DFT results

[PBEsol] BaNiO3 (P63mc), +2.4% uniaxial strain along [1-100], other dimensions held (remark: doubtful): direction-averaged n(0) = 2.493
[PBEsol] MgZnSc4O8 (R3m): direction-averaged n(0) = 2.080, signed birefringence (nε − nω) = -0.075